Calculated properties

gaseous MnCl(CO)3, name: tricarbonylchloromanganese; binary-encounter-Bethe (BEB) theory on G0W0 levels//ωB97X-D3(BJ) (remark: not checked against measurements); maximum of the total ionization cross section σ<sub>ion</sub>(E) for electron collisions 15.6 Å²; electron energy at the peak of the ionisation cross section 92 eV
4H-SiC [P6<sub>3</sub>mc], complex of interstitial oxygen and beryllium on the silicon site (O<sub>i</sub>–Be<sub>Si</sub>), 4H polytype, charge 0, on the Si site with 4 C at 1.89 to 1.90 Å; r2SCAN meta-GGA (remark: such values missed their lab check); average initial-state Si 2p core-level shift (CLS, binding-energy scale) from pristine bulk for 3 atoms in the shell 3.1 Å from the defect center, higher in value of the shell's 2 environments -0.07 eV; initial-state Si 2p core-level binding-energy shift relative to the perfect crystal (single atom 3.2 Å from the defect center, lower value of the 2 inequivalent sites at that distance) -0.11 eV; Si 2p BE shift vs. defect-free bulk in the initial-state approximation (single atom 3.2 Å from the defect centre, higher-valued of 2 environments at this distance) -0.04 eV; defect-induced change in the 2p binding energy of one silicon atom 3.3 Å from the center of the defect (initial-state model, relative to the perfect crystal) -0.24 eV; defect-induced change in the 1s binding energy of one carbon atom 3.5 Å from the center of the defect (initial-state model, relative to the perfect crystal) -0.06 eV